Experimentally, unstrained NiSi (Pnma) has a resistivity of 14 μΩ cm. MnP-type NiSi in Pnma (under uniaxial strain of -3% in the [001] direction) was studied in PBEsol, where its bulk resistivity at room temperature equals 8.2 micro-ohm cm.